Simulation summary

Formula  Space group  Theory  Result
Fr2CeAgCl6  Fm-3m  r2SCAN+U  magnetic moment at the Ce site 0.99 μ_B
PaTlRbBr6  P-31c, trigonal  r2SCAN+rVV10  magnetic moment at the Pa site 0.97 μ_B
Pu2CeNa3S6  C2/m, monoclinic  r2SCAN  magnetic moment at the Ce site 1.01 μ_B; magnetic moment at the Pu site 4.73 μ_B
RbTl2CuCl5  I4/mcm  r2SCAN+rVV10  magnetic moment at the Tl site 0.05 μ_B; magnetic moment at the Cu site 0.45 μ_B
NaSr2CmTi4O12  P-42m  r2SCAN  Cm local moment mCm 6.52 μ_B
GaZn2Ba8  C2/m, monoclinic  r2SCAN  magnetic moment at the Zn site 0.14 μ_B; magnetic moment at the Ga site 0.31 μ_B
AlZn2Ni9  P4/mmm, tetragonal  r2SCAN  magnetic moment at the Al site -0.03 μ_B
Ni10YBa  Pmmm, orthorhombic  r2SCAN  magnetic moment at the Ba site -0.05 μ_B; magnetic moment at the Y site -0.08 μ_B
Pu2KCl6  P-31m, trigonal  r2SCAN+U  magnetic moment at the Pu site 5.12 μ_B
FeNb3P6O24  R3, rhombohedral  r2SCAN+U  magnetic moment at the Fe site 4.11 μ_B
Mo6V12Ti  P-1, triclinic  r2SCAN  magnetic moment at the Ti site 0.16 μ_B
Ga3PdRh4  P4/mmm, tetragonal  r2SCAN  magnetic moment at the Rh site 0.23 μ_B; magnetic moment at the Pd site 0.26 μ_B
CrBa2F6  Cmce, orthorhombic  r2SCAN+U  magnetic moment at the Cr site 3.06 μ_B
Ga2MnTi  P4/mmm, tetragonal  r2SCAN  magnetic moment at the Ti site -0.44 μ_B; magnetic moment at the Mn site 3.55 μ_B; magnetic moment at the Ga site -0.03 μ_B
Al2Ir2CoMnV2  P-4m2, tetragonal  r2SCAN  magnetic moment at the V site 0.95 μ_B; magnetic moment at the Mn site -2.96 μ_B; magnetic moment at the Co site 1.58 μ_B
Co2FeY  R-3m, rhombohedral  r2SCAN  magnetic moment at the Co site 1.64 μ_B